{"formula": "C2 Hf3 N5 Ti4", "sg": "No. 160", "xc": "PET-OMat-S (machine-learned potential)", "Voigt–Reuss–Hill shear modulus [GPa]": 161.1, "modulus of elasticity (Hill average) [GPa]": 397.3, "single-crystal elastic constant C11 [GPa]": 459.2, "single-crystal elastic constant C12 [GPa]": 136.2, "single-crystal elastic constant C13 [GPa]": 150.8, "single-crystal elastic constant C33 [GPa]": 440.3}
{"formula": "Cd1 Mg1 Zr6", "sg": "No. 65", "xc": "SevenNet-0 (machine-learned potential)", "Voigt–Reuss–Hill shear modulus [GPa]": 8.98, "modulus of elasticity (Hill average) [GPa]": 26.10, "highest phonon frequency at q = 0 for the cell used in the calculation [cm-1]": 227.3, "ΔH_mix relative to MgZr₃ (I4/mmm) and CdZr₃ (I4/mmm) [meV per atom]": 6.838, "ν_H": 0.453, "polycrystalline longitudinal sound velocity [km/s]": 4.080}
{"formula": "Zr8Ir5RhCo2", "sg": "Cm", "xc": "SevenNet-l3i5 (machine-learned potential)", "Voigt–Reuss–Hill shear modulus [GPa]": 26.07, "modulus of elasticity (Hill average) [GPa]": 73.86, "highest phonon frequency at q = 0 for the cell used in the calculation [cm-1]": 209.1, "ΔH_mix relative to Zr₄Rh₃Co (Pm) and Zr₄Ir₃Co (Pm) [meV per atom]": -7.730, "ν_H": 0.417, "polycrystalline longitudinal sound velocity [km/s]": 4.085}
{"formula": "Br5 Cs1 Mg1 Rb2", "sg": "No. 71", "xc": "PBEsol", "Voigt–Reuss–Hill shear modulus [GPa]": 7.57, "modulus of elasticity (Hill average) [GPa]": 19.69, "ν_H": 0.300, "polycrystalline longitudinal sound velocity [km/s]": 2.668, "S-wave velocity of the polycrystalline material [km/s]": 1.426}
{"formula": "Co1 Ru1 Sc2", "sg": "No. 123", "xc": "PET-OMat-S (machine-learned potential)", "Voigt–Reuss–Hill shear modulus [GPa]": 49.60, "modulus of elasticity (Hill average) [GPa]": 131.2, "single-crystal elastic constant C11 [GPa]": 210.1, "single-crystal elastic constant C12 [GPa]": 79.88, "single-crystal elastic constant C13 [GPa]": 81.05, "single-crystal elastic constant C33 [GPa]": 206.1}
{"formula": "Ga2 Rh3 S2", "sg": "No. 166", "xc": "PET-OMat-S (machine-learned potential)", "Voigt–Reuss–Hill shear modulus [GPa]": 69.73, "modulus of elasticity (Hill average) [GPa]": 174.9, "single-crystal elastic constant C11 [GPa]": 233.6, "single-crystal elastic constant C12 [GPa]": 73.77, "single-crystal elastic constant C13 [GPa]": 67.66, "single-crystal elastic constant C33 [GPa]": 187.2}
{"formula": "Ag5 Pt7", "sg": "No. 10", "xc": "EAM (force field)", "Voigt–Reuss–Hill shear modulus [GPa]": 53.93, "modulus of elasticity (Hill average) [GPa]": 147.9, "ν_H": 0.371, "polycrystalline longitudinal sound velocity [km/s]": 3.908, "S-wave velocity of the polycrystalline material [km/s]": 1.771, "θ_D from the mean sound velocity [K]": 239.3}
{"formula": "MgAl2GeO6", "sg": "C2/c", "xc": "PBEsol", "Voigt–Reuss–Hill shear modulus [GPa]": 58.66, "modulus of elasticity (Hill average) [GPa]": 147.3, "ν_H": 0.256, "polycrystalline longitudinal sound velocity [km/s]": 6.997, "S-wave velocity of the polycrystalline material [km/s]": 4.008}
{"formula": "Au6 Ni1 Pd1", "sg": "No. 139", "xc": "SevenNet-l3i5 (machine-learned potential)", "Voigt–Reuss–Hill shear modulus [GPa]": 18.89, "modulus of elasticity (Hill average) [GPa]": 54.10, "single-crystal elastic constant C11 [GPa]": 153.8, "single-crystal elastic constant C12 [GPa]": 113.0, "single-crystal elastic constant C13 [GPa]": 128.3, "single-crystal elastic constant C33 [GPa]": 152.2}
{"formula": "Li3Al2GaO6", "sg": "C2/m", "xc": "SevenNet-0 (machine-learned potential)", "Voigt–Reuss–Hill shear modulus [GPa]": 73.50, "modulus of elasticity (Hill average) [GPa]": 184.8, "highest phonon frequency at q = 0 for the cell used in the calculation [cm-1]": 614.5, "ΔH_mix relative to LiAlO₂ (R-3m) and LiGaO₂ (R-3m) [meV per atom]": 2.729, "ν_H": 0.257, "polycrystalline longitudinal sound velocity [km/s]": 7.620}
{"formula": "In1 Mg1 Pt1", "sg": "No. 107", "xc": "MACE-MPA-0 (machine-learned potential)", "Voigt–Reuss–Hill shear modulus [GPa]": 27.05, "modulus of elasticity (Hill average) [GPa]": 73.64, "single-crystal elastic constant C11 [GPa]": 95.62, "single-crystal elastic constant C12 [GPa]": 84.41, "single-crystal elastic constant C13 [GPa]": 72.70, "single-crystal elastic constant C33 [GPa]": 155.4}
{"formula": "As2 Ba1 O8 Se1", "sg": "No. 12", "xc": "r²SCAN", "Voigt–Reuss–Hill shear modulus [GPa]": 33.69, "modulus of elasticity (Hill average) [GPa]": 84.32, "ν_H": 0.251, "polycrystalline longitudinal sound velocity [km/s]": 4.711, "S-wave velocity of the polycrystalline material [km/s]": 2.715, "θ_D from the mean sound velocity [K]": 364.2}
{"formula": "Be1 Se2 Te1 Zn2", "sg": "No. 8", "xc": "PET-OMAD-S+D3(BJ) (machine-learned potential)", "Voigt–Reuss–Hill shear modulus [GPa]": 30.67, "modulus of elasticity (Hill average) [GPa]": 79.65, "highest phonon frequency at q = 0 for the cell used in the calculation [cm-1]": 511.7, "ΔH_mix relative to BeZn₂Te₃ (P3m1) and BeZn₂Se₃ (P3m1) [meV per atom]": 17.11, "ν_H": 0.299, "polycrystalline longitudinal sound velocity [km/s]": 4.421}
{"formula": "Al2 C1 Ti6", "sg": "No. 225", "xc": "SevenNet-l3i5 (machine-learned potential)", "Voigt–Reuss–Hill shear modulus [GPa]": 31.23, "modulus of elasticity (Hill average) [GPa]": 86.19, "single-crystal elastic constant C11 [GPa]": 145.2, "single-crystal elastic constant C12 [GPa]": 106.7, "single-crystal elastic constant C44 [GPa]": 43.21, "highest phonon frequency at q = 0 for the cell used in the calculation [cm-1]": 548.8}
{"formula": "Br1 I3 K2 Te1", "sg": "No. 42", "xc": "PET-MAD-S 1.6 (machine-learned potential)", "Voigt–Reuss–Hill shear modulus [GPa]": 5.01, "modulus of elasticity (Hill average) [GPa]": 12.88, "highest phonon frequency at q = 0 for the cell used in the calculation [cm-1]": 149.0, "ΔH_mix relative to K₂TeI₄ (I4/mmm) and K₂TeBr₄ (I4/mmm) [meV per atom]": 4.876, "ν_H": 0.285, "polycrystalline longitudinal sound velocity [km/s]": 2.113}
{"formula": "Mg3ZnSe4", "sg": "I-42m", "xc": "PET-OMat-S (machine-learned potential)", "Voigt–Reuss–Hill shear modulus [GPa]": 18.44, "modulus of elasticity (Hill average) [GPa]": 48.91, "single-crystal elastic constant C11 [GPa]": 62.37, "single-crystal elastic constant C12 [GPa]": 39.43, "single-crystal elastic constant C13 [GPa]": 39.37, "single-crystal elastic constant C33 [GPa]": 62.16}
{"formula": "Hg1 Li2 S3 Sn1 Te1", "sg": "No. 8", "xc": "PET-OMAD-S+D3(BJ) (machine-learned potential)", "Voigt–Reuss–Hill shear modulus [GPa]": 13.79, "modulus of elasticity (Hill average) [GPa]": 37.09, "highest phonon frequency at q = 0 for the cell used in the calculation [cm-1]": 431.7, "ν_H": 0.345, "polycrystalline longitudinal sound velocity [km/s]": 3.415, "S-wave velocity of the polycrystalline material [km/s]": 1.662}
{"formula": "In2 P2 Sr1", "sg": "No. 12", "xc": "PBEsol", "Voigt–Reuss–Hill shear modulus [GPa]": 35.15, "modulus of elasticity (Hill average) [GPa]": 87.25, "ν_H": 0.241, "polycrystalline longitudinal sound velocity [km/s]": 4.591, "S-wave velocity of the polycrystalline material [km/s]": 2.682, "θ_D from the mean sound velocity [K]": 299.8}
{"formula": "V7Co", "sg": "I4/mmm", "xc": "MACE-MPA-0 (machine-learned potential)", "Voigt–Reuss–Hill shear modulus [GPa]": 54.28, "modulus of elasticity (Hill average) [GPa]": 149.6, "single-crystal elastic constant C11 [GPa]": 273.1, "single-crystal elastic constant C12 [GPa]": 185.1, "single-crystal elastic constant C13 [GPa]": 157.6, "single-crystal elastic constant C33 [GPa]": 298.3}
{"formula": "delafossite CuScO₂", "sg": "No. 166", "xc": "optPBE-vdW", "Voigt–Reuss–Hill shear modulus [GPa]": 45.47, "modulus of elasticity (Hill average) [GPa]": 122.7, "single-crystal elastic constant C11 [GPa]": 204.9, "single-crystal elastic constant C12 [GPa]": 64.61, "single-crystal elastic constant C13 [GPa]": 93.33, "single-crystal elastic constant C33 [GPa]": 356.9}
{"formula": "Ag2 Ga1 Zn8", "sg": "No. 12", "xc": "PET-OMAD-S (machine-learned potential)", "Voigt–Reuss–Hill shear modulus [GPa]": 16.69, "modulus of elasticity (Hill average) [GPa]": 47.09, "ν_H": 0.410, "polycrystalline longitudinal sound velocity [km/s]": 3.639, "S-wave velocity of the polycrystalline material [km/s]": 1.419, "θ_D from the mean sound velocity [K]": 195.4}
{"formula": "Co1 Pt1", "sg": "No. 164", "xc": "EAM (force field)", "Voigt–Reuss–Hill shear modulus [GPa]": 63.83, "modulus of elasticity (Hill average) [GPa]": 175.3, "single-crystal elastic constant C11 [GPa]": 329.4, "single-crystal elastic constant C12 [GPa]": 210.1, "single-crystal elastic constant C13 [GPa]": 172.6, "single-crystal elastic constant C33 [GPa]": 309.2, "experimental value": "Co1 Pt1 (phase not stated): Young's modulus 196.13 GPa (tempered after quenching, partly ordered)"}
{"formula": "Fe10 Ga1 Sn5", "sg": "No. 71", "xc": "SevenNet-l3i5 (machine-learned potential)", "remark": "doubtful: it relaxed to a cell whose proportions differ from the given one's by over 8%", "Voigt–Reuss–Hill shear modulus [GPa]": 31.07, "modulus of elasticity (Hill average) [GPa]": 86.27, "highest phonon frequency at q = 0 for the cell used in the calculation [cm-1]": 252.1, "ΔH_mix relative to Fe₅Ga₃ (Cmmm) and Fe₅Sn₃ (Cmmm) [meV per atom]": 0.446, "ν_H": 0.388, "polycrystalline longitudinal sound velocity [km/s]": 4.437}
{"formula": "Pb8Sn2Se6TeS3", "sg": "Pm", "xc": "PET-OMAD-S (machine-learned potential)", "Voigt–Reuss–Hill shear modulus [GPa]": 22.67, "modulus of elasticity (Hill average) [GPa]": 58.67, "highest phonon frequency at q = 0 for the cell used in the calculation [cm-1]": 196.2, "ΔH_mix relative to Pb₄SnSe₃Te₂ (R3m) and Pb₄SnSe₃S₂ (R3m) [meV per atom]": 6.907, "ν_H": 0.294, "polycrystalline longitudinal sound velocity [km/s]": 3.162}
{"formula": "Fe5 Si1", "sg": "No. 65", "xc": "PET-OMat-S (machine-learned potential)", "Voigt–Reuss–Hill shear modulus [GPa]": 79.46, "modulus of elasticity (Hill average) [GPa]": 203.3, "ν_H": 0.279, "polycrystalline longitudinal sound velocity [km/s]": 5.836, "S-wave velocity of the polycrystalline material [km/s]": 3.229, "θ_D from the mean sound velocity [K]": 479.3}
{"formula": "Lu1 S4 Te2 Y3", "sg": "No. 5", "xc": "PET-OMat-S (machine-learned potential)", "Voigt–Reuss–Hill shear modulus [GPa]": 22.77, "modulus of elasticity (Hill average) [GPa]": 58.73, "highest phonon frequency at q = 0 for the cell used in the calculation [cm-1]": 310.5, "ΔH_mix relative to Lu₂S₂Te (Immm) and Y₂S₂Te (Immm) [meV per atom]": 1.157, "ν_H": 0.289, "polycrystalline longitudinal sound velocity [km/s]": 4.099}
{"formula": "Bi4 Pd4 Se3 Te1", "sg": "No. 146", "xc": "PET-MAD-S 1.6 (machine-learned potential)", "Voigt–Reuss–Hill shear modulus [GPa]": 27.23, "modulus of elasticity (Hill average) [GPa]": 73.09, "highest phonon frequency at q = 0 for the cell used in the calculation [cm-1]": 175.0, "ΔH_mix relative to PdBiSe (P213) and PdBiTe (P213) [meV per atom]": 7.846, "ν_H": 0.342, "polycrystalline longitudinal sound velocity [km/s]": 3.451}
{"formula": "Ba2AuP", "sg": "I4/mmm", "xc": "PET-OMat-S+D3(BJ) (machine-learned potential)", "Voigt–Reuss–Hill shear modulus [GPa]": 21.81, "modulus of elasticity (Hill average) [GPa]": 55.40, "ν_H": 0.270, "polycrystalline longitudinal sound velocity [km/s]": 3.156, "S-wave velocity of the polycrystalline material [km/s]": 1.771, "θ_D from the mean sound velocity [K]": 188.8}
{"formula": "Ba3 Ca1 Se4", "sg": "No. 65", "xc": "PET-MAD-S 1.6 (machine-learned potential)", "Voigt–Reuss–Hill shear modulus [GPa]": 26.24, "modulus of elasticity (Hill average) [GPa]": 65.09, "ν_H": 0.240, "polycrystalline longitudinal sound velocity [km/s]": 4.041, "S-wave velocity of the polycrystalline material [km/s]": 2.362, "θ_D from the mean sound velocity [K]": 241.0}
{"formula": "Al1 Ga1 La2 Si4", "sg": "No. 38", "xc": "PET-MAD-S 1.6 (machine-learned potential)", "Voigt–Reuss–Hill shear modulus [GPa]": 45.99, "modulus of elasticity (Hill average) [GPa]": 111.4, "highest phonon frequency at q = 0 for the cell used in the calculation [cm-1]": 344.6, "ΔH_mix relative to La₂GaAl₅ (Amm2) and La₂GaSi₅ (Amm2) [meV per atom]": -24.39, "ν_H": 0.211, "polycrystalline longitudinal sound velocity [km/s]": 5.000}
{"formula": "Au4 Ba3 Cu2", "sg": "No. 12", "xc": "MACE-MPA-0 (machine-learned potential)", "Voigt–Reuss–Hill shear modulus [GPa]": 17.03, "modulus of elasticity (Hill average) [GPa]": 44.83, "ν_H": 0.316, "polycrystalline longitudinal sound velocity [km/s]": 2.704, "S-wave velocity of the polycrystalline material [km/s]": 1.402, "θ_D from the mean sound velocity [K]": 153.4}
{"formula": "Au2 Cs4 Cu2 S1 Se2 Te1", "sg": "No. 1", "xc": "PET-OMAD-S (machine-learned potential)", "Voigt–Reuss–Hill shear modulus [GPa]": 6.17, "modulus of elasticity (Hill average) [GPa]": 16.25, "highest phonon frequency at q = 0 for the cell used in the calculation [cm-1]": 374.5, "ΔH_mix relative to Cs₂AuCuTeSe (Cm) and Cs₂AuCuSeS (Cm) [meV per atom]": 3.184, "ν_H": 0.316, "polycrystalline longitudinal sound velocity [km/s]": 2.126}